Calculated properties

GGA-PBEsol gives ZnGdPtGe2 (space group I-4m2, no. 119) (with the lattice vectors of MgGdPtGe2) a mean distance to the nearest neighbour of 2.650 Å and a mean distance from the Zn site to its 8 nearest neighbours of 2.717 Å.

DFT-LDA predicts that Nb3Mo5 (space group Im-3m, no. 229) has a Poisson's ratio (Hill average) of 0.321, a longitudinal speed of sound in a polycrystal of 6.255 km/s, a transverse speed of sound in a polycrystal of 3.209 km/s and an elastic Debye temperature of 427.8 K.